Calculations on interstitial sodium in cubic diamond (carbon) (charge -1, defect conc. 1E20 cm-3, w/o free-carrier scattering) with HSE06 (partly with r2SCAN force constants) + T-matrix and Boltzmann transport (remark: the same calculation in r2SCAN missed its lab check on dopants that give free carriers; from a small supercell, whose images affect the defect strongly) yield a mean phonon scattering rate at 4 THz due solely to defect-induced IFC changes of 1.0 ns⁻¹, a mean phonon scattering rate at 6 THz due solely to defect-induced IFC changes of 6.4 ns⁻¹, a mean phonon scattering rate at 8 THz due solely to defect-induced IFC changes of 27 ns⁻¹, a mean phonon scattering rate at 12 THz due solely to defect-induced IFC changes of 190 ns⁻¹, a mean phonon scattering rate at 16 THz due solely to defect-induced IFC changes of 200 ns⁻¹ and a mean phonon scattering rate at 24 THz due solely to defect-induced IFC changes of 210 ns⁻¹.
With PBEsol (partly with r2SCAN force constants) + T-matrix and Boltzmann transport, we obtain for Gd on In's site in ZnInGaO4 (R3m) (ordered model, neutral, 1e20 defects/cm³) (remark: the same calculation in r2SCAN missed its lab check; the real, disordered material conducts heat much less well) a mean phonon scattering rate at 0.5 THz due solely to defect-induced IFC changes of 0.0028 ns⁻¹, a mean phonon scattering rate at 1 THz due solely to defect-induced IFC changes of 0.043 ns⁻¹, a mean phonon scattering rate at 1.5 THz due solely to defect-induced IFC changes of 0.23 ns⁻¹, a mean phonon scattering rate at 2 THz due solely to defect-induced IFC changes of 0.95 ns⁻¹, a mean phonon scattering rate at 3 THz due solely to defect-induced IFC changes of 13 ns⁻¹ and a mean phonon scattering rate at 4 THz due solely to defect-induced IFC changes of 21 ns⁻¹.
With r2SCAN + T-matrix and Boltzmann transport, we obtain for an indium substitutional on carbon in beta-silicon carbide (charge state +1, 2 unpaired electrons, free-carrier scattering neglected, defect concentration 1 × 10²⁰ cm⁻³) (remark: this method missed its lab check on dopants that give free carriers; the defect's scattering is probably a little low; leaves out scattering by the defect's spin or reorientation; rough, as its electronic state depends on the k-points) a mean phonon scattering rate at 2 THz due solely to defect-induced IFC changes of 1.2 ns⁻¹, a mean phonon scattering rate at 3 THz due solely to defect-induced IFC changes of 9.4 ns⁻¹, a mean phonon scattering rate at 4 THz due solely to defect-induced IFC changes of 65 ns⁻¹, a mean phonon scattering rate at 6 THz due solely to defect-induced IFC changes of 330 ns⁻¹, a mean phonon scattering rate at 8 THz due solely to defect-induced IFC changes of 240 ns⁻¹ and a mean phonon scattering rate at 12 THz due solely to defect-induced IFC changes of 140 ns⁻¹.
Calculations on H on O's site in monoclinic ZrO2 (P21/c) (threefold O site, charge +1, no free-carrier scattering, 1e20 defects/cm³) with HSE06 (partly with r2SCAN force constants) + T-matrix and Boltzmann transport (remark: the same calculation in r2SCAN missed its lab check on dopants that give free carriers; the defect's scattering is probably a little low; the host's anharmonic force constants fit less well than usual) yield a mean phonon scattering rate at 1.5 THz due solely to defect-induced IFC changes of 0.57 ns⁻¹, a mean phonon scattering rate at 2 THz due solely to defect-induced IFC changes of 1.9 ns⁻¹, a mean phonon scattering rate at 3 THz due solely to defect-induced IFC changes of 14 ns⁻¹, a mean phonon scattering rate at 4 THz due solely to defect-induced IFC changes of 40 ns⁻¹ and a mean phonon scattering rate at 6 THz due solely to defect-induced IFC changes of 68 ns⁻¹.